ωB97X-D3(BJ) gives the homogeneous gas reaction in which MoO$_{2}$Cl$_{2}$ and SiH$_{2}$Cl$_{2}$ swap ligands to yield MoH(O)$_{2}$Cl and SiHCl$_{3}$ a Δ‡S at 298 K and 1 bar (singlet PES, referenced to separated reactants) of -171.6 J/(mol K) and a zero-point vibrational energy contribution to the enthalpy of activation from separated reactants along the singlet path of 4.1 kJ mol⁻¹.